First-principles data

Compound	Symmetry	Method	Remark	Formation energy [eV/atom]	experiment
Cd3ZnSe3Te	Pmm2	GGA-PBEsol	-	-0.51	-
Mo2Ir3Ni3	P-6m2	RPA@r2SCAN	-	-0.20	-
PtPd3Ge4	Pm	GGA-PBEsol	-	-0.52	-
Tl5AgO2Te	P4/mmm	GGA-PBEsol	-	-0.24	-
Ti2SnSSe5	P3m1	DFT-LDA	doubtful: it includes the strain energy of another functional's geometry	-0.87	-
AlGaSe2Te	R3m	r2SCAN+D3(BJ)	-	-0.64	-
AgSbSn	R-3m	GGA-PBEsol	-	0.05	-
Mo2IrCo5	Amm2	r2SCAN meta-GGA	-	0.01	-
Y2WMoSi2C	Cm	SCAN	doubtful: it includes the strain energy of another functional's geometry	-0.63	-
Ta7Ni	Im-3m	HSE06 hybrid DFT	-	0.06	-
CaCu6Si2	P4/mmm	BLYP	doubtful: it includes the strain energy of another functional's geometry	-0.12	-
CaZn	Pm-3m	RPA@r2SCAN	-	-0.18	-
fluorite-type germanium dioxide	-	TM	doubtful: it includes the strain energy of another functional's geometry	-1.13	GeO2 (hexagonal, P3121): formation enthalpy -552.3 kJ/mol (298 K)
Nb6Ni7	R-3m	GGA-PBEsol	-	-0.25	-
PdCu6Ge	P-6m2	r2SCAN meta-GGA	-	-0.05	-
CuTaNbSb3	I2_12_12_1	PET-OMat-S (machine-learned potential)	-	-0.10	-